1. NiSn [P6_3/mmc], cell parameters taken from PtSn: HISS magnetic moment per atom 0.08 μB/atom
2. Sn2PbSi5 [P-42m]: HISS calculated smallest direct gap 0.748 eV, GH 50.07 GPa, Hill-averaged Young's modulus 122.6 GPa, elastic modulus C11 123.5 GPa, elastic modulus C12 48.83 GPa, elastic modulus C13 49.76 GPa
3. OsNi5 [Cmmm]: r²SCAN electronic density of states near the Fermi level (within about 0.2 eV) 1.317 states/eV per atom
4. RbIF2 [P6_3/mmc]: vdW-DF3-opt1 heat of formation -2.10 eV per atom
5. SrNa6F8 [R-3]: LDA (remark: doubtful: it includes the strain energy of another functional's geometry) heat of formation -3.02 eV per atom
6. GaAlN2 [P-4m2], biaxial ε∥ = +0.8%, (001) plane: PBEsol on HSE06 bands + spin-orbit coupling (remark: doubtful) directionally averaged hole mobility at 300 K 39.97 cm2/V·s, μp (∥ strained plane, avg., 300 K) 42.80 cm2/V·s, hole mobility perpendicular to the strained plane at 300 K 34.31 cm2/V·s [experimental value: Al0.5Ga0.5N (alloy, wurtzite, P63mc): hole mobility = 2.7 cm²/(V s) (film, 2.2e+17 carriers per cm³, p-type, Mg-doped, on AlN/sapphire template)]
7. Ga2GeS [R-3m]: PBEsol K0 70 GPa
8. ZrO2 [P4_2/nmc], shear strain of +3% between the [100] and [001] directions: vdW-DF2 E_strained − E_unstrained 0.287 meV/atom, shearing stress (τ) 0.249 GPa
9. MgSiAs2 [Pna21]: LDA V/N 23.0 Å^3/atom
10. RuIrCu [P4/nmm]: rSCAN (remark: doubtful: it includes the strain energy of another functional's geometry) heat of formation 0.05 eV per atom
11. Nb3Mo [C2/m]: r²SCAN V/N 17.4 Å^3/atom
12. PdGaAl [F-43m]: LDA V/N 16.6 Å^3/atom
13. K2RbSc3Te6 [Cm]: HSE06 (remark: doubtful: it includes the strain energy of another functional's geometry) enthalpy of mixing ΔH_mix from the R3m end members RbScTe2 and KScTe2 2.000 meV/atom
14. Lu2PbBr2 [R-3m]: r2SCAN+rVV10 heat of formation -1.44 eV per atom
15. AgSO4 [P-1]: PBEsol V/N 14.0 Å^3/atom
16. Ti4Pt4SnSi3 [I-42m]: PET-OMAD-S (machine-learned potential) V/N 17.3 Å^3/atom
17. Pd3AuSn2 [P-3m1]: r²SCAN electronic density of states near the Fermi level (within about 0.2 eV) 0.350 states/eV per atom, polarization-averaged intraband plasma energy 6.254 eV, ωp (basal plane) 6.712 eV, ħω_p,c 5.219 eV, orientationally averaged ρλ figure of merit 11.22 10⁻¹⁶ Ω m², in-plane ρ0 × λ (⊥ c) 9.827 10⁻¹⁶ Ω m²
18. La3In2Si [P-3m1]: HSE06 calculated band gap 0.00 eV
19. MgHf3N [Pm-3m]: r²SCAN Poisson's ratio (Voigt–Reuss–Hill average) 0.296, speed of sound (longitudinal, polycrystalline) 4.714 km/s, transverse acoustic velocity vT in polycrystalline form 2.537 km/s, Debye temperature (elastic) 324.7 K
20. TaNb6Ag [Pm-3]: PBEsol (remark: doubtful) electron-phonon coupling constant λ 1.549, electronic MFP λe (T = 300 K) 0.870 nm
21. Be4IrGa [F-43m]: LDA (VWN) calculated smallest direct gap 0.413 eV
22. ScIn3AlN5 [R3m], +3% uniaxial strain along [1-100]: PBEsol E_strained − E_unstrained 6.167 meV/atom, axial stress under uniaxial loading (tensile positive) 4.716 GPa
23. TaNO [I4_1md], biaxial ε∥ = -1.5%, (001) plane: PBEsol wavenumber of the lowest-lying optical phonon at the Brillouin zone centre (negative if imaginary) 108.7 cm-1
24. MoTlOCl4 [C2]: M05-2X magnetic moment per atom 0.14 μB/atom